DFT results

When monoclinic ordered NbAs0.5P0.5 (space group Pc) is calculated with DFT-PBEsol, the lattice parameter along the a axis is 4.781 Å, the b is 4.782 Å, the unit cell dimension c is 6.195 Å, the mass per unit volume is 7.415 g/cc, the average nearest-neighbor distance ⟨d_NN⟩ is 2.544 Å and the conventional-cell β is 112.7 deg.
When orthorhombic divanadium pentoxide (V2O5) (space group Pnma) is calculated with DFT-PBE, the lattice parameter along the a axis is 8.623 Å, the b is 6.505 Å and the unit cell dimension c is 7.735 Å.